Computed values

We ran r²SCAN on PbWO3(SeO3) in P-1 and found that its elastic shear modulus is 27.8 GPa, its modulus of elasticity in tension is 71.7 GPa, its negative ratio of transverse to axial strain is 0.29, its crystal density is 7.06 g cm⁻³, its inverse volume compressibility is 48.4 GPa and its universal anisotropy factor AU is 2.3.
When triclinic Bi3V16O32 in P1, #1 is calculated with r²SCAN+U, the elastic shear modulus is 64.5 GPa, the modulus of elasticity in tension is 169 GPa, the negative ratio of transverse to axial strain is 0.31, the crystal density is 5.57 g cm⁻³, the inverse volume compressibility is 150 GPa and the universal anisotropy factor AU is 1.2.
When Au(SeO3)Cl in P-1 is calculated with r²SCAN+rVV10, the elastic shear modulus is 11.0 GPa, the modulus of elasticity in tension is 29.0 GPa, the negative ratio of transverse to axial strain is 0.32, the crystal density is 5.67 g cm⁻³, the inverse volume compressibility is 21.6 GPa and the universal anisotropy factor AU is 3.1.
When tetragonal Ti2Cu2In in P4/mbm, #127 is calculated with r²SCAN, the elastic shear modulus is 70.7 GPa, the modulus of elasticity in tension is 179 GPa, the negative ratio of transverse to axial strain is 0.27, the crystal density is 7.19 g cm⁻³, the inverse volume compressibility is 128 GPa and the universal anisotropy factor AU is 0.43.
We ran r²SCAN on monoclinic Zr3Au4Ga2 in C2/m, #12 and found that its elastic shear modulus is 60.5 GPa, its modulus of elasticity in tension is 159 GPa, its negative ratio of transverse to axial strain is 0.31, its crystal density is 12.2 g cm⁻³, its inverse volume compressibility is 136 GPa and its universal anisotropy factor AU is 0.37.
When tetragonal CaNb4O6 in P4/mmm, #123 is calculated with r²SCAN, the elastic shear modulus is 98.9 GPa, the modulus of elasticity in tension is 255 GPa, the negative ratio of transverse to axial strain is 0.29, the crystal density is 6.07 g cm⁻³, the inverse volume compressibility is 198 GPa and the universal anisotropy factor AU is 1.2.
When rhombohedral CoAuS2 in R-3m, #166 is calculated with r²SCAN, the elastic shear modulus is 48.9 GPa, the modulus of elasticity in tension is 129 GPa, the negative ratio of transverse to axial strain is 0.32, the crystal density is 7.89 g cm⁻³, the inverse volume compressibility is 109 GPa and the universal anisotropy factor AU is 1.9.
When monoclinic copper(II) uranate in P2_1/c, #14 is calculated with r²SCAN, the elastic shear modulus is 46.2 GPa, the modulus of elasticity in tension is 123 GPa, the negative ratio of transverse to axial strain is 0.33, the crystal density is 7.72 g cm⁻³, the inverse volume compressibility is 118 GPa and the universal anisotropy factor AU is 2.7.
When orthorhombic YNiIr2B2 in Cmmm, #65 is calculated with r²SCAN, the elastic shear modulus is 136 GPa, the modulus of elasticity in tension is 342 GPa, the negative ratio of transverse to axial strain is 0.26, the crystal density is 12.2 g cm⁻³, the inverse volume compressibility is 237 GPa and the universal anisotropy factor AU is 0.15.
When orthorhombic ScNiSi2 in Cmcm, #63 is calculated with r²SCAN, the elastic shear modulus is 65.4 GPa, the modulus of elasticity in tension is 170 GPa, the negative ratio of transverse to axial strain is 0.30, the crystal density is 4.51 g cm⁻³, the inverse volume compressibility is 139 GPa and the universal anisotropy factor AU is 0.35.
When AuAlTe in C2/m is calculated with r²SCAN+rVV10, the elastic shear modulus is 19.2 GPa, the modulus of elasticity in tension is 48.1 GPa, the negative ratio of transverse to axial strain is 0.25, the crystal density is 8.00 g cm⁻³, the inverse volume compressibility is 18.2 GPa and the universal anisotropy factor AU is 10.
When orthorhombic Cs2Sn2O3 in Pnma, #62 is calculated with r²SCAN+rVV10, the elastic shear modulus is 10.7 GPa, the modulus of elasticity in tension is 26.6 GPa, the negative ratio of transverse to axial strain is 0.24, the crystal density is 4.99 g cm⁻³, the inverse volume compressibility is 13.9 GPa and the universal anisotropy factor AU is 4.6. Measurements on Cs2Sn2O3 (Pnma) find a density of 4.84 g/cm³ (orthorhombic).